When the gas-phase ligand exchange MoO2Cl2 + BH3 → MoH(O)2Cl + BH2Cl is calculated with CCSD(T)//ωB97X-D3(BJ) (remark: not checked against measurements), the enthalpy of reaction at 298 K is 30.8 kJ mol⁻¹.
When the aqueous conversion of [Cu(CHO2)(H2O)5]⁺ (octahedral, doublet, ligand bound by 1 carboxyl O) to [Cu(CHO2)(H2O)3]⁺ (square planar, doublet, ligand bound by 1 carboxyl O) (balanced by liquid water; ligand, in any protonation state: formate) is calculated with ωB97M-V/SMD//B3LYP-D4 with no outer waters (remark: not checked against measurements), the ΔG°(25 °C) is 13.2 kJ mol⁻¹.